{"compound": "Mg2ZnO3", "space_group": "P-3m1", "system": "+1.6% uniaxial strain along [1-100]", "method": "DFT (r2SCAN)", "a-axis lattice constant [angstrom]": 3.022, "c [angstrom]": 7.282, "theoretical density [g/cc]": 4.720, "average nearest-neighbor distance [angstrom]": 2.099, "shortest Zn–neighbor distance in the first coordination shell [angstrom]": 2.129, "longest Zn–X distance (X = first-shell neighbor) [angstrom]": 2.170}
{"compound": "silver bismuth chloride AgBiCl4", "system": "ultrathin sheet", "method": "DFT (PBEsol)", "a-axis lattice constant [angstrom]": 3.971, "lattice parameter b [angstrom]": 7.037, "average nearest-neighbor distance [angstrom]": 2.689, "distance between the outermost atomic planes [angstrom]": 3.219}